{"formula": "hexagonal Co", "sg": "P63/mmc, No. 194", "case": "cleavage fracture on a (0001) plane decorated with Cd_Co substitutional defects, 4.78 Cd per nm² or 1 per 4 primitive cells of the plane, neutral cell, cut between atomic planes 1.98 Å apart", "xc": "PBEsol", "rigid decohesion energy at an opening of 2.2 Å [J m⁻²]": 3.984, "unrelaxed W_sep at large separation [J m⁻²]": 4.276}
{"formula": "clean (110) surface of molybdenum", "case": "etch step CH3F(g) → CH3 (on 3 Mo) + F (on 3 Mo) (CH3F breaking its C-F bond), 1.12 nm² cell", "xc": "transition-state theory on RPBE//r2SCAN+rVV10", "remark": "not checked against measurements", "log10 of the reaction rate per free site (s⁻¹) from the gas at 1 Torr and 25 °C": -14.8, "log10 of the reaction rate per free site (s⁻¹) from the gas at 1 Torr and 250 °C": -7.4, "log10 of the reaction rate per free site (s⁻¹) from the gas at 1 Torr and 600 °C": -3.1}
{"formula": "amorphous sp²-bonded BN", "case": "one He atom, at one cell's lowest site, centred 2.9 Å from the nearest atom of the undisturbed glass, closest contact He to B 2.90 Å", "xc": "rev-vdW-DF2 on r2SCAN+rVV10 geometries", "remark": "not checked against measurements; the glass is a bond-switching model", "insertion energy (from the gas phase, negative when bound) [eV]": -0.04}
{"formula": "bare monoclinic ZrO2(-111)", "case": "ordered monolayer of the sulfonic acid C12H26O3S (R-SO3H → RSO3* + H*, R = dodecyl, H* on a surface anion), 2.25 molecules per nm², 1 per cell", "xc": "rev-vdW-DF2", "remark": "not checked against measurements", "grafting energy per molecule from the vapour onto the ungrafted surface (favourable when negative) [eV]": -3.86, "SAM formation energy per area vs the unfunctionalized surface and gas-phase precursor (favorable when negative) [eV/nm²]": -8.7}
{"formula": "a 6-atom Ag cluster on bare InP(110)", "case": "unreacted with the surface", "xc": "HSE06+D3(BJ)//r2SCAN+rVV10", "remark": "the same calculation in r2SCAN+rVV10 missed its lab check; a larger cell may hold a lower, longer shape", "energy of the heaped or upright form less the flat-lying form [eV]": 0.01}
{"formula": "β-Ga2O3", "sg": "C2/m, No. 12", "case": "nitrogen dopant on an oxygen site (N_O), charge 0, spin 1/2, on the O site with 3 Ga at a mean 1.87 Å, about Cs symmetry", "xc": "DD-PBE0 on HSE06 geometries", "net spin magnetization summed over all Ga sites [electrons]": -0.01, "net spin magnetization summed over all N sites [electrons]": 0.89, "net spin magnetization summed over all O sites [electrons]": 0.12}
{"formula": "B-Gd co-doped wurtzite AlN with 8.33% B and 8.33% Gd on the cation sites", "case": "stress-free, one quasi-random Al40B4Gd4N48 cell, single domain", "xc": "r2SCAN+rVV10", "remark": "this method missed its lab check", "d33 [pm/V]": 7.3, "d31 [pm/V]": -2.9, "d15 [pm/V]": -3.3, "piezoelectric strain coefficient d33,f of a laterally clamped film, along c [pm/V]": 5.18}
{"formula": "gaseous Ru(iPrCp)2", "case": "name: bis(isopropylcyclopentadienyl)ruthenium", "xc": "PBE0-D3(BJ)//ωB97X-D3(BJ)", "remark": "not checked against measurements", "AIE [eV]": 6.83}
{"formula": "Hf0.5Zr0.5O2:Gd,Sc (P21/c monoclinic), Gd on 6.25% and Sc on 6.25% of cation sites, compensating vacancies on 3.12% of O sites", "case": "stress-free, one quasi-random Hf14Zr14Gd2Sc2O62 cell", "xc": "PBEsol", "remark": "not checked against measurements; the polar phase is strongly distorted", "total energy relative to the ferroelectric orthorhombic phase (Pca21) [meV per formula unit]": -32.9}
{"formula": "Si(100)-(2×1) surface with all dimers doubly occupied by H (one per dimer atom)", "case": "recoil ejection of SiH from the surface, kick 25° from the outward normal at a random open azimuth to the group SiH as a whole, which has 3 Si-Si bonds to the surface and whose Si lies 1.39 Å below the highest atom, 1.18 nm² cell at 0 K, one trajectory after a recoil of 9.44 eV", "xc": "r2SCAN molecular dynamics", "net restoring force F acting on the recoiling SiH at 8.13 fs [eV/Å]": 3.56, "net restoring force F acting on the recoiling SiH at 15.65 fs [eV/Å]": 4.52, "net restoring force F acting on the recoiling SiH at 26.82 fs [eV/Å]": 3.21, "net restoring force F acting on the recoiling SiH at 39.85 fs [eV/Å]": 2.05, "net restoring force F acting on the recoiling SiH at 60.15 fs [eV/Å]": 0.88, "net restoring force F acting on the recoiling SiH at 88.4 fs [eV/Å]": 0.15}
{"formula": "amorphous SiO2 with 4.1×10¹⁴ OH/cm²", "case": "reaction O-H* + HfCp(OMe)3 → O-Hf(OMe)3* + CpH (HfCp(OMe)3 = (cyclopentadienyl)trimethoxohafnium), 1.45 nm² cell, gas at 10 Pa", "xc": "transition-state theory on r2SCAN+rVV10", "remark": "this method missed its lab check on sticking probabilities; one patch of a glass that a learned potential made; the adsorbed and transition states count from slightly different forms of the surface; the reference surface relaxed to a lower form; the slab has a lower form; with estimated vibrations", "log10 of the site-normalized net reaction rate in s⁻¹ at 150 °C, with competing channels neglected": -1.3, "log10 of the site-normalized net reaction rate in s⁻¹ at 250 °C, with competing channels neglected": -2.1, "log10 of the site-normalized net reaction rate in s⁻¹ at 350 °C, with competing channels neglected": -2.7, "log10 of the site-normalized net reaction rate in s⁻¹ at 450 °C, with competing channels neglected": -3.1}
{"formula": "CpH adsorbed on Ir(111), with a quarter layer of O in fcc hollows (2×2)", "case": "coverage 0.98 per nm², intact", "xc": "r2SCAN+rVV10", "remark": "a bond of the surface opens", "closest bonding distance of adsorbate C to surface Ir [Å]": 2.13, "closest bonding distance of adsorbate C to surface O [Å]": 1.43, "largest change in carbon-carbon bond length on adsorption [Å]": 0.194, "largest Δd(C-H) on adsorption [Å]": 0.014}
{"formula": "oxygen vacancy (V_O) in amorphous gallium zinc oxide with Ga:Zn = 2:1", "case": "168-atom sample no. 1", "xc": "DD-PBE0 + transition-state theory with r2SCAN prefactors", "remark": "a learned potential made the glass; not checked against measurements", "E_a from an Arrhenius fit of the defect diffusivity over 100–400 °C, charge state +2 [eV]": 2.10, "lg(D_0 / cm² s⁻¹), charge state +2, Arrhenius fit over 100–400 °C": -1.3}
{"formula": "lanthanum-doped Hf0.5Zr0.5O2 in the polar Pca2_1 phase, La on 6.25% of cation sites with compensating V_O on 1.56% of O sites", "case": "(001) film at 0% biaxial strain, one quasi-random Hf15Zr15La2O63 cell, uniform polarization reversal with the polar and spacer layers swapping roles", "xc": "r2SCAN+rVV10", "remark": "this method missed its lab check; real films switch at far lower fields", "intrinsic coercive field from the maximum slope of the switching path, forward [MV/cm]": 11.4, "theoretical intrinsic coercivity from the steepest slope of the polarization-reversal path, backward [MV/cm]": 5.5}
{"formula": "L10 PtZn", "case": "r2SCAN structure", "xc": "LAK", "product of bulk resistivity and electron mean free path for current along a, with constant mean free path [×10⁻¹⁶ Ω m²]": 12.7, "c-axis ρ₀λ figure of merit in the constant-mean-free-path approximation [×10⁻¹⁶ Ω m²]": 8.07, "resistivity-mean free path product ρλ in the constant-λ approximation (from the orientationally averaged conductivity) [×10⁻¹⁶ Ω m²]": 10.7}
{"formula": "hydrogenated amorphous silicon carbonitride (SiCN:H) with 39% H (modelled as Si36N22C28H54)", "case": "reaction Si-N + H2S → Si-SH + H-N of one molecule with one Si-N bond, at one 1.79 Å bond picked for a low product, with the attacked Si bonded to 4 N, and the leaving N to 3 Si at angles of 112° and 127° to the bond", "xc": "PBE0-D3(BJ) on r2SCAN+rVV10 geometries", "remark": "the same calculation in r2SCAN+rVV10 missed its lab check on reaction energies; the glass is a bond-switching model", "Δ_rE relative to the infinitely separated molecule and glass, negative if exoergic [eV]": -1.31}
{"formula": "tetragonal hafnium vanadium silicide (HfVSi)", "sg": "P4/nmm, No. 129", "case": "r2SCAN structure", "xc": "PBEsol", "product of bulk resistivity and electron mean free path for current along a, with constant mean free path [×10⁻¹⁶ Ω m²]": 13.3, "c-axis ρ₀λ figure of merit in the constant-mean-free-path approximation [×10⁻¹⁶ Ω m²]": 30.1, "resistivity-mean free path product ρλ in the constant-λ approximation (from the orientationally averaged conductivity) [×10⁻¹⁶ Ω m²]": 16.4}
{"formula": "amorphous InGaZnO4 of low density (4.75 g/cm³)", "case": "Ga atom (bonded to 4 O; 3.24 Å from the defect) at interstitial H (charge -1; as H on metal; nearest metals In at 1.7 Å, In at 3.0 Å, Ga at 3.2 Å, In at 3.3 Å and Zn at 3.6 Å)", "xc": "r²SCAN", "remark": "not checked against measurements; a learned potential made the glass; usually not the lowest form at this charge; without the cell's charged background, about 0.2 eV higher per unit of positive charge; with the core hole its sign may differ", "initial-state chemical shift of the Ga 1s binding energy from its mean in the defect-free film [eV]": 0.31, "ΔE_B(Ga 1s, initial state) with respect to the same site in the defect-free cell [eV]": -0.07}
{"formula": "gas-phase dissociative ionization e⁻ + MoCp(allyl)(CO)2 → MoCp(CO)2⁺ + allyl + 2 e⁻", "xc": "ωB97M-V//ωB97X-D3(BJ)", "remark": "not checked against measurements; a ground state's spin is unsure", "minimum energy thermochemically required for the reaction at 0 K [eV]": 10.15}
{"formula": "diamond (C)", "case": "iron interstitial (Fe_i), charge -1, 1 unpaired electron, no free-carrier scattering, 1e20 defects/cm³", "xc": "HSE06 (partly with r2SCAN force constants) + T-matrix and Boltzmann transport", "remark": "the same calculation in r2SCAN missed its lab check on dopants that give free carriers; leaves out scattering by the defect's spin or reorientation; rough, as its spin state depends on the k-points", "average rate of phonon scattering by defects at 4 THz [ns⁻¹]": 630, "average rate of phonon scattering by defects at 6 THz [ns⁻¹]": 37, "average rate of phonon scattering by defects at 8 THz [ns⁻¹]": 120, "average rate of phonon scattering by defects at 12 THz [ns⁻¹]": 320, "average rate of phonon scattering by defects at 16 THz [ns⁻¹]": 250, "average rate of phonon scattering by defects at 24 THz [ns⁻¹]": 200}
{"formula": "4H-SiC", "sg": "P63mc", "case": "vacancy of Si next to interstitial O, 4H polytype, charge -1, spin 1/2, on the hexagonal site of Si, about Cs symmetry, nucleus: Si with 4 C at 1.84 to 1.90 Å, 1.84 Å from the atom with the most spin", "xc": "HSE06", "remark": "the isotropic part lacks core polarization", "eigenvalue of A(²⁹Si) closest to zero [MHz]": 29.1, "²⁹Si principal hyperfine coupling constant (intermediate in magnitude) [MHz]": 29.1, "largest-magnitude principal value of the ²⁹Si hyperfine tensor [MHz]": 30.7}
{"formula": "the reaction Ti(CH3)2* → Ti(CH2)(CH3)* + H* on N/Ti-terminated TiN(100)", "xc": "harmonic transition-state theory on optB88-vdW//rev-vdW-DF2", "remark": "the same calculation in rev-vdW-DF2 missed its lab check on barriers; the barrier may be too low, as DFT didn't follow the whole path", "log10 of the forward rate coefficient in s⁻¹ at 200 °C": 4.3, "log10 of the forward rate coefficient in s⁻¹ at 300 °C": 5.9, "log10 of the forward rate coefficient in s⁻¹ at 400 °C": 7.0}
{"formula": "the reaction HN(CH3)2* → N(CH3)2* + H* on Al/Rh-terminated RhAl(110)", "xc": "rev-vdW-DF2", "remark": "not checked against measurements", "Δ_rE for separately adsorbed species [eV]": 0.07}
{"formula": "amorphous oxide with a metal composition of In:Ga:Zn = 5:1:6", "case": "Zn atom (bonded to 4 O; 3.62 Å from the defect) at interstitial H (charge +1; as a hydroxyl; nearest metals Zn at 2.5 Å, Zn at 2.6 Å, In at 2.6 Å, In at 2.6 Å and In at 2.8 Å)", "xc": "r²SCAN", "remark": "not checked against measurements; a learned potential made the glass; without the cell's charged background, about 0.2 eV higher per unit of positive charge; with the core hole its sign may differ", "initial-state chemical shift of the Zn 1s binding energy from its mean in the defect-free film [eV]": -0.11, "ΔE_B(Zn 1s, initial state) with respect to the same site in the defect-free cell [eV]": 0.00}